Simulation summary

G0W0@ωB97X-D3(BJ)//ωB97X-D3(BJ) gives gaseous SnH2(AsH3) (name: (arsine)dihydridotin) a binding energy of occupied level 1 (counted from the highest, with levels of like energy grouped) of 8.0 eV.
HSE06 on r2SCAN geometries gives Be-doped 4H-SiC (P6₃mc, 1.3×10²¹ cm⁻³, 2.78% of Si sites substituted) (neutral dopant in a periodic supercell, hexagonal site with 4 C neighbors, undoped r2SCAN lattice parameters, 3m site symmetry, without SOC) (remark: not checked against measurements; another form is close in energy, and other methods may prefer it; its carriers are neither clearly free nor bound; the valence band edge is ill-defined) a calculated mean energy of the majority-spin impurity band in the gap (above the valence band edge) of 0.10 eV, a calculated bottom of the majority-spin impurity band in the gap (above the valence band edge) of 0.00 eV, a calculated top of the majority-spin impurity band in the gap (above the valence band edge) of 0.30 eV, a filling of the majority-spin impurity band in the gap of 50 %, a share on Be of the majority-spin impurity band in the gap of 4 % and a share on Be's neighbors of the majority-spin impurity band in the gap of 30 %.
HSE gives the P–Y complex (P_Si–Y_Zr) in zircon (ZrSiO4) (charge +1, spin 1/2, about Cs symmetry, nucleus: Zr with 8 O at 2.06 to 2.28 Å, 2.28 Å from the atom with the most spin) (remark: the isotropic part is numerically unsure by about 3 MHz; the isotropic part lacks core polarization) an isotropic ⁹¹Zr hyperfine coupling a of 6.76 MHz.
DD-PBE0 on HSE06 geometries gives the F–Ge complex (F_O–Ge_Al) in alpha-aluminum oxide [R-3c] (charge +1, spin 1/2, about C1 symmetry, nucleus: O with 3 Al at 1.86 to 1.98 Å and 1 Ge at 2.09 Å, 2.09 Å from the atom with the most spin) (remark: this charge is never the stable one) an isotropic ¹⁷O hyperfine coupling a of -58.1 MHz, an axial ¹⁷O hyperfine coupling b (A∥ = a + 2b) of -13.5 MHz, a quadrupole coupling eQVzz/h of ¹⁷O of 2.66 MHz and a net spin on the atom (in its Voronoi cell) of 0.079 electrons.
HSE predicts that Al-site Cr in ordered Ga0.25Al0.75P [P-43m] (ordered phase of the alloy) (remark: this method missed its lab check on levels) has an emission width at 300 K (hole capture at charge -1) of 0.27 eV.
r2SCAN ΔSCF on r2SCAN+rVV10 geometries predicts that an O atom (in OH; bonded to H, and to 2 Hf of the surface) of reacted H2O (split into OH (on Hf) and H (on N)) on aminated (001) surface of monoclinic HfO2 with 3.8 bridging NH2 and 3.8 bridging OH groups per nm² (surface concentration Γ = 0.95 nm⁻²) (remark: not checked against measurements; the surface is metastable, as it has a lower form; other products may be lower) has a core-level O 1s binding-energy shift (relative to O bonded to 2 H in gaseous H2O) of -4.00 eV, an initial-state part of the O 1s shift (relative to O bonded to 2 H in gaseous H2O) of -0.79 eV and a final-state (screening) part of the O 1s shift (relative to O bonded to 2 H in gaseous H2O) of -3.21 eV.
r2SCAN+rVV10//rev-vdW-DF2 gives the reaction SiH2I2* → SiH2I* + I* on Co/Si-terminated CoSi(100) precovered with 1.9 (EtCp) per nm² (1.56 nm² cell) (remark: not checked against measurements; it may split as it lands; the slab's lower magnetic state isn't used) a reaction energy (each species adsorbed separately) of -0.92 eV.
r2SCAN-D4//ωB97X-D3(BJ) gives the product complex of the gas-phase protolysis Pt(MeCp)(CH3)3 + CH3C(O)OH → Pt(CH3C(O)O)(CH3)3 + MeCpH (singlet; MeCpH: 1-methylcyclopentadiene) (remark: not checked against measurements) an enthalpy at 298 K relative to the separated reactants of -46.5 kJ/mol.
r2SCAN+rVV10 gives one HF molecule in Si40O70 model of amorphous SiOₓ with x = 1.75 (static geometry at the minimum-energy site of one simulation cell, centre 2.53 Å from the closest atom of the guest-free glass, closest contact H···O = 1.64 Å) (remark: the glass is a bond-switching model) a Bader charge of the molecule of -0.04 e, a bond length in the molecule of 0.956 Å, a largest displacement of an atom of the glass of 0.09 Å and a strain energy of the glass of 0.07 eV.
r2SCAN+rVV10 predicts that the reaction P-O + HBr → P-Br + H-O of one molecule with one P-O bond in amorphous Si28B6P4O75 (BPSG, 3 B : 2 P : 14 Si) (in the product state for a representative 1.56 Å P–O bond, attacked P coordinated by 4 O, leaving O by 1 P and 1 Si at 138° to the bond) (remark: the glass is a bond-switching model) has a distance from the attacked P to the leaving O of 3.24 Å, a distance from the attacked P to the molecule's Br of 2.14 Å, a distance from the molecule's Br to the transferred H of 3.20 Å and a distance from the leaving O to the transferred H of 0.97 Å.
r²SCAN gives an In atom (bonded to 6 O at 2.10 to 2.25 Å) in In-Zn-O in the amorphous phase (In:Zn at. ratio 5:1) (defect-free quenched configuration #4) (remark: such values missed their lab check, which had only other elements; a learned potential made the glass) a quadrupole coupling C_Q of ¹¹⁵In of -139 MHz and a field-gradient asymmetry η of 0.63.
ωB97M-V/SMD//B3LYP-D4 gives the first transition state for hydrolysis of the Si-Ge bond of the SiGe cluster model Si(GeH3)(OH)F-GeH3 in aqueous solution (3 further explicit waters, in pure water, associative path; at this point: Si-O forms and 2 H transfers) a Si-Ge Wiberg bond order (bond to the leaving group) of 0.88, an intrinsic atomic orbital charge on the central Si of 1.23 e, an intrinsic atomic orbital charge on the leaving Ge of 0.13 e and a Si-O Wiberg bond order (forming bond) of 0.53.
r²SCAN gives a Zn atom (bonded to 5 O; 3.93 Å from the defect) at interstitial H (charge +1; as a hydroxyl; nearest metals Zn at 2.5 Å, Ga at 2.5 Å, Ga at 2.6 Å, Zn at 2.6 Å and Ga at 2.7 Å) in amorphous mixed oxide of indium, gallium and zinc in the atomic proportions 1:4:1 (remark: such values missed their lab check; a learned potential made the glass) a quadrupole coupling C_Q of ⁶⁷Zn of -27.9 MHz and a field-gradient asymmetry η of 0.74.
GGA-PBEsol predicts that the band of the rock of CH3 bonded to C (mixed with the rock of CH3 bonded to N; rock of CH2 bonded to C and N; the higher in wavenumber of 2 such; one mode per cell) at the reacting site after the step Hf(NEtMe)4 → Hf(NEtMe)3* + NEtMe* on unpassivated Si(100) reconstructed into asymmetric dimers with p(2×2) periodicity (computational cell 1.2 nm² in area) (remark: not checked against measurements; the product may have lower forms) has an infrared intensity (per cell, field normal to the surface) of 3.6 km/mol.
rev-vdW-DF2 gives a single Nb impurity on a subsurface Ni site 4.0 Å deep in ferromagnetic Ni(111) (remark: this method missed its lab check on pure metals) a substitution energy (Nb taken from solid Nb, Ni returned to ferromagnetic solid Ni) of -0.75 eV.
PBEsol on r2SCAN geometries predicts that Ti-site La in TiC (titanium carbide) [Fm-3m] (remark: not checked against measurements) has a solution energy (against bulk La and bulk Ti) of 7.27 eV.
r²SCAN gives a hydroxyl's O at interstitial H (charge -1; with two electrons trapped on metals) in amorphous In-Zn oxide (In:Zn = 1:3) (remark: such values missed their lab check; a learned potential made the glass; most sites may ionize in a larger cell; most sites include a lasting rearrangement of the glass; most sites are probably less stable than at charge +1) a size of the quadrupole coupling C_Q of ¹⁷O (mean over 29 sites) of 5.06 MHz, a size of the quadrupole coupling C_Q of ¹⁷O (lowest of 29 sites) of 1.89 MHz, a size of the quadrupole coupling C_Q of ¹⁷O (highest of 29 sites) of 7.11 MHz, a scatter (1σ) of the size of the quadrupole coupling C_Q of ¹⁷O (over 29 sites) of 1.31 MHz, a size of the quadrupole coupling C_Q of ¹⁷O (mean over the 3 sites where it's bonded to 2 In and 1 Zn) of 4.57 MHz and a size of the quadrupole coupling C_Q of ¹⁷O (mean over the 14 sites where it's bonded to 1 In and 2 Zn) of 4.86 MHz.
GGA-PBEsol predicts that the band of the symmetric C-H stretch of CH3 bonded to C (one mode per cell) at the reacting site after the step N-H* + Ru(EtCp)(dmpd) → N-Ru(EtCp)* + Hdmpd (dmpd = 2,4-dimethylpentadienyl) on β-Si3N4(0001) with 6.0 NH2 and 6.0 NH per nm² (1.5 nm² cell) (remark: the product may have lower forms) has a mean length of the stretching bonds of 1.103 Å.
TASK gives an O atom in an interstitial position near the boundary between orthorhombic Hf0.5Zr0.5O2(100) and amorphous SiO2 (0.1 Å into the orthorhombic Hf0.5Zr0.5O2 from interface 1, bonded to 2 Hf + 1 Zr at charge +1, bonded to 1 Hf + 1 Si + 1 Zr at charge -2) (remark: one site in one model; the defect moves or rebonds away from this site; the same calculation in HSE06 missed its lab check) an effective correlation energy U (charge 0) of 0.37 eV and an effective correlation energy U (charge -1) of -1.13 eV.
ωB97M-V/SMD//B3LYP-D4 gives Ge–O bond cleavage in Ge(OH)3-OSiH3 (a cluster model of SiGe oxide) by H3PO4 in aqueous solution (4 extra explicit H2O, [etchant] = 1 M, associative pathway) (remark: this method missed its lab check) a Gibbs energy of the product complex relative to the separated reactants (25 °C) of 22.0 kJ/mol.
r²SCAN gives Zr-site vanadium in monoclinic zirconium dioxide (most stable geometry for each charge state) (remark: not checked against measurements) a transition level above valence band (+1/0) of 1.52 eV, a pressure coefficient of the transition level's height above the valence band (+1/0) of -15 meV/GPa and a pressure coefficient of the transition level's depth below the conduction band (+1/0) of 15 meV/GPa.
r²SCAN predicts that a Zn atom (bonded to 4 O; 3.90 Å from the defect) at interstitial H (charge -1; as H on metal; nearest metals Zn at 1.6 Å, Zn at 1.7 Å, Zn at 2.4 Å, Zn at 2.4 Å and Zn at 3.0 Å) in Ga-Zn-O in the amorphous phase (Ga:Zn at. ratio 1:5) (remark: such values missed their lab check; a learned potential made the glass; usually not the lowest form at this charge) has a quadrupole coupling C_Q of ⁶⁷Zn of -18.7 MHz and a field-gradient asymmetry η of 0.80.
r²SCAN predicts that vacancy-mediated In diffusion in RuTi [Pm-3m] (Ru-site substitutional–vacancy pair, vacancy also on the Ru site) (remark: not checked against measurements; a structure wasn't relaxed in its final electronic state) has a solute-vacancy binding energy (positive if they attract) of 0.13 eV.
r2SCAN+rVV10 gives the ligand transfer F* + Al(CH3)3 → CH3* + AlF(CH3)2, which hands CH3 to the added Zn atom (originally bonded to 5 F) on ZnF2(110) with a single extra ZnF2 formula unit (periodic surface cell, 1.65 nm² in area) (remark: a surface atom is also pulled from its site) a length of the new C-Zn bond in the product of 1.91 Å.
PBEsol ΔSCF on HSE06 geometries gives an O atom (bonded to 4 Al at 1.82 to 2.04 Å; 4.3 Å from the defect's centre; 5.4 Å into the amorphous Al2O3 from the interface) at an O vacancy (charge +2; 3.7 Å into the amorphous Al2O3 from the interface) in a stack of amorphous SiO2 with an amorphous Al2O3 overlayer (remark: atoms' shifts narrowly missed their lab check; one small model of the interface; includes a wider rearrangement of the stack) a core-level O 1s binding-energy shift (relative to the mean line inside the amorphous Al2O3 without the defect) of 1.18 eV, an initial-state part of the O 1s shift (relative to the mean line inside the amorphous Al2O3 without the defect) of 1.27 eV and a final-state (screening) part of the O 1s shift (relative to the mean line inside the amorphous Al2O3 without the defect) of -0.09 eV.
r2SCAN+rVV10 predicts that 2D NbOClBr of NbOI2 type with alternating Cl–Br bridge order and metal pairing across Cl (polar input structure, geometry optimized) (remark: not checked against measurements) has a lattice constant along the metal-oxygen chain axis of 3.867 Å, a lattice constant along the halogen-bridged axis of 6.873 Å, a thickness between its outer atomic planes of 3.91 Å, a metal dimerization (long minus short metal-metal distance across the halogen bridges) of 1.015 Å, an in-plane 2D polarization of 136 pC/m and an effective charge of a metal atom over its polar displacement of 9.8 e.
r2SCAN on HSE06 geometries predicts that the Al–W complex (Al_Zr–W_Hf) in ordered Hf0.5Zr0.5O2 [Pc] (polar orthorhombic phase, Hf and Zr in alternate (001) planes, charge +2, spin 1/2, about C1 symmetry, nucleus: Al with 6 O at 1.92 to 1.99 Å, part of the defect, 1.93 Å from the atom with the most spin) (remark: the isotropic part lacks core polarization) has an isotropic ²⁷Al hyperfine coupling a of -25.6 MHz and an axial ²⁷Al hyperfine coupling b (A∥ = a + 2b) of 0.78 MHz.
rev-vdW-DF2 gives an ordered monolayer of the thiol C10H5F17S (R-SH → RS* + ½ H2, R = 1H,1H,2H,2H-perfluorodecyl) on Ir(111) (clean surface) (surface density 3.14 molecules per nm², 2 in each cell) (remark: this kind of calculation missed its lab check; such tilts were far too large) a mean tilt of the tails from the surface normal of 36.5 degrees.
r2SCAN+rVV10 on rescaled r2SCAN geometries predicts that F trapped at a vacancy of Si in CoSi2 [Fm-3m] (F next to 1 Si and 2 Co, including the vacancy's formation, F taken from F2 gas, removed Si referred to the pure element) (remark: not checked against measurements) has a solution energy (without zero-point energy) of 0.50 eV and a solution energy (with zero-point energy from r2SCAN) of 0.53 eV.
r²SCAN gives a Zn atom (bonded to 5 O at 1.94 to 2.45 Å) in In-Zn-O in the amorphous phase (In:Zn at. ratio 1:2) (defect-free quenched configuration #3) (remark: such values missed their lab check; a learned potential made the glass) a quadrupole coupling C_Q of ⁶⁷Zn of -12.1 MHz and a field-gradient asymmetry η of 0.40.
RPBE gives In at the Σ7 (321)[-111] symmetric tilt grain boundary in bcc Mo (one solute atom per 0.93 nm²) (remark: only its sign in r2SCAN was checked against measurements) a Rice-Wang change in the work of separation per solute atom (negative if embrittling) (solute at its most stable site on either fracture surface) of -1.50 eV.
r2SCAN+rVV10 gives V_O near the interface of m-HfO2 (001) over amorphous SiO2 (2.2 Å into the amorphous SiO2 from interface 1, total charge 0, reaction: among the atoms of Si-Si + NH3, a step that breaks Si-Si and N-H and forms Hf-O, Hf-N, Hf-O, Si-O and Si-H) (remark: one path at one site in one model; a more direct path may be much lower; not checked against measurements) a forward barrier of 0.77 eV and a reverse barrier of 3.08 eV.